Formula; Space group; Theory; Result
Ce2N2Se; P-3m1; r²SCAN with spin–orbit coupling; "spin splitting ΔE_VB 0.00 meV; valence-band linear Rashba/Dresselhaus spin-splitting coefficient 0.00 eV Å; energy separation of the spin-split conduction bands 0.00 meV; CB spin-splitting coefficient α 0.00 eV Å"
delta-erbium(III) sulfide; No. 11; r2SCAN; "hole eff. mass (11° from [10−1]) 0.79 m_e; b-axis hole mass m_h,b 1.1 m_e; hole eff. mass (19° from [101]) 2.2 m_e"
Ce3CmV4O16; No. 21; r²SCAN+U; "Ce-projected spin moment magnitude from a calculation with spin-orbit coupling 0.92 Bohr magnetons; Cm spin moment magnitude (with SOC) 6.28 Bohr magnetons; net spin moment with SOC 9.80 μB per formula unit"
AlGeSe; No. 166; r²SCAN+rVV10; "second-order elastic constant C11 113 GPa; second-order elastic constant C12 31.9 GPa; second-order elastic constant C13 12.9 GPa; second-order elastic constant C33 42.2 GPa; second-order elastic constant C44 11.8 GPa; second-order elastic constant C14 -1.3 GPa"